Computed values

Task: estimate the DFT-r2SCAN result for CaB4O7 (Pmn21) (remark: signs depend on the cell's orientation).
Answer: piezoelectric charge constant (d<sub>15</sub>) -6.0 pC/N, piezoelectric charge constant (d<sub>24</sub>) -4.4 pC/N, piezoelectric charge constant (d<sub>31</sub>) -3.2 pC/N, piezoelectric charge constant (d<sub>32</sub>) -1.6 pC/N and piezoelectric charge constant (d<sub>33</sub>) -1.2 pC/N

Task: estimate the r2SCAN+rVV10 and r2SCAN result for Ag3SbSe2S2 (C2) (remark: signs depend on the cell's orientation).
Answer: piezoelectric charge constant (d<sub>14</sub>) -9.9 pC/N, piezoelectric charge constant (d<sub>16</sub>) 8.9 pC/N, piezoelectric charge constant (d<sub>21</sub>) 3.8 pC/N, piezoelectric charge constant (d<sub>22</sub>) 13.7 pC/N, piezoelectric charge constant (d<sub>23</sub>) -11.4 pC/N and piezoelectric charge constant (d<sub>25</sub>) -3.7 pC/N

Task: estimate the r2SCAN+rVV10 and r2SCAN result for AgAlTe<sub>2</sub> (#31) (remark: signs depend on the cell's orientation).
Answer: piezoelectric charge constant (d<sub>15</sub>) 5.6 pC/N, piezoelectric charge constant (d<sub>24</sub>) 5.7 pC/N, piezoelectric charge constant (d<sub>31</sub>) 0.2 pC/N, piezoelectric charge constant (d<sub>32</sub>) 0.9 pC/N and piezoelectric charge constant (d<sub>33</sub>) -0.3 pC/N

Task: estimate the DFT-r2SCAN result for SrIr2P2 (P3221) (remark: signs depend on the cell's orientation).
Answer: piezoelectric charge constant (d<sub>11</sub>) 13.0 pC/N and piezoelectric charge constant (d<sub>14</sub>) -11.4 pC/N

Q: What does r2SCAN+rVV10 and r2SCAN give for Mg<sub>3</sub>Ga<sub>2</sub>Se<sub>6</sub> (#146) (remark: signs depend on the cell's orientation)?
A: The piezoelectric charge constant (d<sub>11</sub>) is -2.5 pC/N, the piezoelectric charge constant (d<sub>14</sub>) is 0.9 pC/N, the piezoelectric charge constant (d<sub>15</sub>) is -9.2 pC/N, the piezoelectric charge constant (d<sub>22</sub>) is 0.2 pC/N, the piezoelectric charge constant (d<sub>31</sub>) is -3.1 pC/N and the piezoelectric charge constant (d<sub>33</sub>) is 3.3 pC/N.

Task: estimate the DFT-r2SCAN result for macedonite (PbTiO<sub>3</sub>) (remark: signs depend on the cell's orientation).
Answer: piezoelectric charge constant (d<sub>15</sub>) 61.0 pC/N, piezoelectric charge constant (d<sub>31</sub>) -16.6 pC/N and piezoelectric charge constant (d<sub>33</sub>) 105 pC/N
When it is measured, the piezoelectric coefficient d15 is 62 pC/N (tetragonal (4mm), single crystal), the piezoelectric coefficient d31 is -27 pC/N (tetragonal perovskite, single crystal, 298 K) and the piezoelectric coefficient d33 is 50 pC/N (298 K).

Q: What does DFT-r2SCAN give for triclinic hilgardite (Ca<sub>2</sub>B<sub>5</sub>O<sub>9</sub>Cl·H<sub>2</sub>O) (#1) (remark: signs depend on the cell's orientation)?
A: The piezoelectric charge constant (d<sub>11</sub>) is -1.6 pC/N, the piezoelectric charge constant (d<sub>12</sub>) is 0.3 pC/N, the piezoelectric charge constant (d<sub>13</sub>) is 1.3 pC/N, the piezoelectric charge constant (d<sub>14</sub>) is 1.7 pC/N, the piezoelectric charge constant (d<sub>15</sub>) is -1.2 pC/N and the piezoelectric charge constant (d<sub>16</sub>) is -3.3 pC/N.

Q: What does DFT-r2SCAN give for Ca<sub>2</sub>InAlS<sub>5</sub> (#36) (remark: signs depend on the cell's orientation)?
A: The piezoelectric charge constant (d<sub>15</sub>) is 5.9 pC/N, the piezoelectric charge constant (d<sub>24</sub>) is 13.5 pC/N, the piezoelectric charge constant (d<sub>31</sub>) is -0.7 pC/N, the piezoelectric charge constant (d<sub>32</sub>) is 5.4 pC/N and the piezoelectric charge constant (d<sub>33</sub>) is 7.7 pC/N.